Calculations on an In atom (bonded to 6 O; 3.82 Å from the defect) at an O vacancy holding two H (charge 0; as two H on metals; the missing O was bonded to 1 In and 2 Ga; nearest metals Ga at 1.9 Å, Ga at 2.0 Å, In at 2.5 Å, In at 3.1 Å and In at 3.3 Å) in amorphous In-Ga oxide (In:Ga = 2:1) with HSE06 on r2SCAN geometries (remark: such values missed their lab check, which had only other elements; a learned potential made the glass) yield a ¹¹⁵In quadrupolar coupling constant C_Q of -191 MHz. With HSE06 on r2SCAN geometries, we obtain for an In atom (neighbours O at 2.08, 2.13, 2.22, 2.26, 2.27 and 2.58 Å; nearest metal In at 3.17 Å; 2.59 Å from the defect) at interstitial H (charge +1; as a hydroxyl; nearest metals Ga at 2.4 Å, Zn at 2.4 Å, Zn at 2.6 Å, In at 2.6 Å and In at 2.7 Å) in In-Ga-Zn oxide (amorphous, 3:2:1 metal atomic ratio) (remark: such values missed their lab check, which had only other elements; a learned potential made the glass) a ¹¹⁵In quadrupolar coupling constant C_Q of -241 MHz and an electric field gradient asymmetry parameter of 0.87. With HSE06 on r2SCAN geometries, we obtain for an In atom (bonded to 6 O; 2.58 Å from the defect) at an O vacancy with one H 4.4 Å away (charge -1; as H on metal; the missing O was bonded to 2 In and 2 Zn; the metals nearest to the vacant site are In at 1.8 Å, In at 2.0 Å, Zn at 2.2 Å, Zn at 3.2 Å and In at 3.5 Å) in amorphous In-Zn oxide (In:Zn = 2:1) (remark: such values missed their lab check, which had only other elements; a learned potential made the glass; the structure isn't a minimum in HSE06; it may ionize in a larger cell; metals trap two of the electrons, and in HSE06 such forms are almost never as stable as charge +1) a ¹¹⁵In quadrupolar coupling constant C_Q of -133 MHz. With HSE06 on r2SCAN geometries, we obtain for an In atom (bonded to 6 O; 3.41 Å from the defect) at an O vacancy with one H 3.7 Å away (charge -1; as H on metal; the missing O was bonded to 2 In and 1 Ga; the metals nearest to the vacant site are In at 2.0 Å, In at 2.0 Å, In at 3.4 Å, In at 3.4 Å and In at 3.5 Å) in amorphous ternary oxide containing indium and gallium in a mole ratio of 3 to 1 (remark: such values missed their lab check, which had only other elements; a learned potential made the glass; metals trap two of the electrons, and in HSE06 such forms are almost never as stable as charge +1) a ¹¹⁵In quadrupolar coupling constant C_Q of 332 MHz. With r²SCAN, we obtain for an In atom (bonded to 5 O and 1 H; to 5 O without the defect; 2.36 Å from the defect) at interstitial H (charge -1; as H on metal; nearest metals Zn at 1.7 Å, In at 2.2 Å, In at 2.4 Å, Zn at 3.1 Å and In at 3.1 Å) in amorphous ternary oxide containing indium and zinc in a mole ratio of 5 to 1 (remark: such values missed their lab check, which had only other elements; a learned potential made the glass; usually not the lowest form at this charge; includes a lasting rearrangement of the glass; the sign means little, as η is near 1) a ¹¹⁵In quadrupolar coupling constant C_Q of 226 MHz and an electric field gradient asymmetry parameter of 0.91. With r²SCAN, we obtain for an In atom (bonded to 5 O and 1 H; to 5 O without the defect; 2.29 Å from the defect) at interstitial H (charge -1; as H on metal; nearest metals Zn at 1.6 Å, In at 1.9 Å, In at 2.3 Å, Zn at 3.0 Å and Zn at 3.5 Å) in amorphous In-Ga-Zn oxide (In:Ga:Zn = 3:1:1) (remark: such values missed their lab check, which had only other elements; a learned potential made the glass; usually not the lowest form at this charge) a ¹¹⁵In quadrupolar coupling constant C_Q of -183 MHz and an electric field gradient asymmetry parameter of 0.49.